Calculated properties

r2SCAN + Landauer transport predicts that H at the (310)[001] Σ5 STGB of bcc Mo (interstitial solute, N/A = 1.27 nm⁻²) (remark: this method missed its lab check on pure metals' clean boundaries) has a ΔRA relative to the clean boundary of 0.027 fΩ m², a specific resistance of 0.693 fΩ m², a mean electron reflectivity of 46.0 % and a conductance per area from the Landauer formula of 0.6630 ×10¹⁵ S/m². LAK + Landauer transport predicts that Cu substituting for Al at the Σ3 (111)[1-10] symmetric tilt grain boundary in CsCl-type RuAl (6.49 solute atoms per nm²) (remark: the same calculation in r2SCAN missed its lab check on pure metals' clean boundaries; may not be converged) has a ΔRA relative to the clean boundary of -0.46 fΩ m², a specific resistance of 1.06 fΩ m², a mean electron reflectivity of 59.6 % and a conductance per area from the Landauer formula of 0.5602 ×10¹⁵ S/m².